r2SCAN+rVV10 predicts that C3H3N7S3 in No. 2 (external pressure of 4.5 GPa) has a hole effective mass (harmonic mean over directions) of 1.747 m_e.
r2SCAN+rVV10 gives SnMoSe4 in No. 8 (external pressure of 4 GPa) an electronic DOS in a window of about ±0.2 eV centered on the Fermi energy of 0.364 states/eV per atom.
HSE06+D3 predicts that C6H4BrNO in P21/c (at 6 GPa) has an electron effective mass of 2.62 m_e.
DFT-HSE06 gives CoNi2Sb8 in No. 2 an enthalpy of formation of -0.01 eV atom⁻¹.